Computed values

r2SCAN+rVV10 run on W monomer on Mo(110) with a quarter of the first-layer atoms replaced by Si (remark: the added element's arrangement is assumed) finished: closest Mo separation at the diffusion saddle point (lowest-barrier hop) = 2.33 Å, hTS of the easiest hop (zero at the clean surface's outermost atom) = 1.79 Å, q_Bader at the saddle point of the easiest hop = -0.09 e, abs(μ_spin) on the adatom (Hirshfeld, easiest-hop saddle) = 0.26 Bohr magnetons